r²SCAN gives LiBa2CuP2 (space group Pnma) a magnetic moment per atom of 0.00 Bohr magnetons per atom.
HSE06 predicts that cubic silver astatide (space group Fm-3m) has a calculated smallest direct gap of 2.02 eV.
r2SCAN+rVV10 predicts that hexagonal BCLi<sub>3</sub>Pt<sub>2</sub> (space group P-6m2) has a density of 9.46 g/cm³, an energy relative to competing phases of -1 meV/atom, a cohesive energy of the solid of 4.98 eV/atom and a D(E<sub>F</sub>) of 0.18 per eV per atom.
Boltzmann equation in r2SCAN predicts that hexagonal BrN<sub>3</sub>Sr<sub>2</sub>U (space group P-6m2) (temperature: 300) has an average lattice thermal conductivity at 300 K from the Boltzmann transport equation with r2SCAN of 5.26 W m-1 K-1, a lattice thermal conductivity along the least conductive direction at 300 K (r2SCAN) of 2.08 W m-1 K-1, a κ<sub>L</sub>,max/κ<sub>L</sub>,min (r2SCAN, 300 K) of 3.3, a mean fractional phonon linewidth ⟨Γ/ω⟩ at T = 300 K from r²SCAN of 1.6 % and a coherence fraction κ<sub>C</sub>/(κ<sub>P</sub> + κ<sub>C</sub>) at 300 K from r2SCAN BTE calculations of 2 %.
r²SCAN predicts that rhombohedral CsF<sub>4</sub>Tl<sub>3</sub> (space group R3m) has a magnetic moment per atom of 0.00 Bohr magnetons per atom.
r2SCAN with independent particles and HSE06's gap, at long wavelengths predicts that orthorhombic Rb<sub>4</sub>SeTe<sub>3</sub>Zr (space group Pnma) (gap: HSE06, wavelength: 589, thickness: 500) has a n(0) (IPA) of 2.06 and a long-wavelength birefringence in the independent-particle approximation of 0.042.
r²SCAN gives orthorhombic GeRhV (space group Pnma) a spin polarization of the current (negative for minority spin) of 0.0 %, a ħω_p (minimum over directions) of 1.41 eV, a largest principal plasma frequency of 2.50 eV, a ρλ of 21.2 10⁻¹⁶ Ω m², a resistivity times electron mean free path along the axis where the product is smallest of 15.3 10⁻¹⁶ Ω m² and a ρ × λ (worst-case axis) of 42.9 10⁻¹⁶ Ω m².
a calculation of effective masses (r2SCAN on HSE06's structure, without spin-orbit coupling) predicts that Y3InSb4O16 (space group P2/c) has a mean hole effective mass m<sub>h</sub>* of 9.24 m_e, an electron density-of-states effective mass of 0.57 m_e, an electron effective mass in the lightest direction of 0.35 m_e, a largest principal value of the conduction-band effective mass tensor of 3.70 m_e, an energy of the next band above the CBM at the same k-point, relative to the CBM of 1.21 eV and a valence-band DOS effective mass of 7.20 m_e.
PBEsol predicts that tetragonal InLiMg<sub>4</sub>Sn (space group P4/mmm) has a density of 3.52 g/cm³ and a D(E<sub>F</sub>) of 0.27 per eV per atom.
r²SCAN gives monoclinic As<sub>3</sub>Cu<sub>2</sub>P (space group Pc) a magnetic moment per atom of 0.00 Bohr magnetons per atom.
r²SCAN gives monoclinic Pd<sub>5</sub>Th (space group C2/m) an atomic volume of 17.3 Å3/atom.
r2SCAN+rVV10 gives trigonal Ba<sub>2</sub>Br<sub>3</sub>Cl<sub>3</sub>Zn (space group P3) a density of 4.67 g/cm³, an energy relative to competing phases of 83 meV/atom and a cohesive energy of the solid of 3.82 eV/atom.
r²SCAN gives orthorhombic HNa<sub>5</sub>O<sub>8</sub>P<sub>2</sub> (space group Pmn2<sub>1</sub>) a hydrostatic piezoelectric strain constant of 19.4 pC/N, a minimum principal piezoelectric strain coefficient for a field along the polar axis of -27.0 pC/N, a largest shear component of the piezoelectric tensor d<sub>ij</sub> of 63.5 pC/N and a max. thickness-shear k² of 41.0 %.
r2SCAN+rVV10 gives orthorhombic Na<sub>6</sub>O<sub>4</sub> (space group Immm) a density of 2.44 g/cm³ and a cohesive energy of the solid of 3.08 eV/atom.
PBEsol, of the electrons alone gives tetragonal F<sub>6</sub>Mg<sub>2</sub>NaRb (space group I4mm) an index of refraction of 1.450 and a n<sub>max</sub> − n<sub>min</sub> of 0.001.
r2SCAN+rVV10 predicts that rhombohedral MnTe<sub>2</sub>V (space group R-3m) has a density of 6.31 g/cm³, an energy relative to competing phases of 80 meV/atom and a cohesive energy of the solid of 3.87 eV/atom.
rev-vdW-DF2 predicts that triclinic niobium oxide dibromide (space group P-1) has a magnetic moment per atom of 0.00 Bohr magnetons per atom.
r2SCAN+D4 gives trigonal Cd<sub>2</sub>Cl<sub>2</sub>Se (space group P3m1) a magnetic moment per atom of 0.00 Bohr magnetons per atom.
r²SCAN predicts that tetragonal Zr2Ge2SbTe (space group P4/nmm) has a magnetic moment per atom of 0.00 Bohr magnetons per atom.
r²SCAN gives rhombohedral CuOPTh (space group R-3m) an atomic volume of 16.8 Å3/atom.
Boltzmann equation in PET-OMAD, on a structure that the potential relaxed and DFT didn't gives orthorhombic As<sub>2</sub>CsKPd (space group Cmcm) (temperature: 300) an orientationally averaged κ<sub>ph</sub> at T = 300 K from the BTE with MLIP force constants of 0.60 W m-1 K-1, a largest principal value of the lattice thermal conductivity tensor at 300 K (machine learning interatomic potential, phonon BTE) of 0.90 W m-1 K-1, a phonon thermal conductivity κ<sub>ph</sub> in the direction where it is lowest, from the Boltzmann equation with an ML potential at 300 K of 0.43 W m-1 K-1, a max-to-min anisotropy ratio of the phonon thermal conductivity at 300 K from BTE calculations with a machine-learned force field of 2.12, a mean phonon thermal conductivity κ<sub>ph</sub> at 300 K for isotopically pure material (Boltzmann transport, machine-learned force field) of 0.60 W m-1 K-1 and a MLIP-predicted mean relative line width of the phonon modes at 300 K from the Peierls-Boltzmann equation of 5.6 %.
HSE06, on the structure from r2SCAN gives monoclinic F<sub>12</sub>Hg<sub>3</sub>K<sub>2</sub>Sn<sub>2</sub> (space group C2/m) a HSE06 electronic dielectric constant of 2.85.
PBEsol with the coupling to phonons gives cubic HfRuSb (space group F-43m) a γ of 12.64 mJ/(mol K²).
r²SCAN predicts that AuCu3-type In<sub>3</sub>Sc (space group Pm-3m) has a magnetic moment per atom of 0.00 Bohr magnetons per atom.
r2SCAN+rVV10 gives cubic CuLaO<sub>3</sub> a site magnetic moment (max.) of 0.67 μB, a magnetisation μ<sub>0M</sub> of 0.00 T and an energy of the lowest non-ferromagnetic order relative to the ferromagnetic state of -52 meV per magnetic atom.
r²SCAN gives hexagonal MoNiP<sub>2</sub> (space group P6<sub>3</sub>/mmc) a total solar absorptance of a smooth, flat surface of 49 %, a −Re(ε)/Im(ε) at a wavelength of 633 nm of 0.00, a reflectance at 633 nm of 49 %, a visible light transmission (VLT) at 10 nm film thickness of 22 %, a polarization-dependent reflectance difference (633 nm) of 4 points and a ratio of the second-largest to the largest principal plasma energy of 0.96.
vdW-DF-cx predicts that orthorhombic CuGaI<sub>4</sub> (space group Pban) has a formation energy from the elements of -0.35 eV/atom.
r²SCAN predicts that monoclinic LaTaO4 (space group P21/c) (temperature: 300) has a r2SCAN-BTE phonon thermal conductivity at 300 K, maximised over all directions of 4.02 W m-1 K-1, a r2SCAN-BTE orientationally averaged lattice thermal conductivity at 300 K in the isotopically pure limit of 2.79 W m-1 K-1, a r2SCAN BTE 4ph share of heat-carrying phonon scattering at T = 300 K of 9 % and a Λ at κ<sub>cum</sub>/κ<sub>L</sub> = 0.5 (r2SCAN phonon BTE, 300 K) of 8.4 nm.
r²SCAN predicts that trigonal zinc perrhenate (space group P-3m1) has a formation energy from the elements of -1.75 eV/atom.
r²SCAN gives monoclinic lead tellurite (space group P2<sub>1</sub>/c) an optical dielectric constant of 4.90.
r²SCAN gives trigonal LiMnSb (space group P-3m1) a magnetic moment per atom of 0.00 Bohr magnetons per atom.
r2SCAN with spin-orbit coupling predicts that Mg2Pb (space group Fm-3m) has an E<sub>inv</sub> (r2SCAN, negative for inverted bands) of 0.22 eV.